VWBC (Pmn21), 1 + 1 superlattice | r²SCAN | mean distance from B to its 6 nearest neighbours: 2.346 Å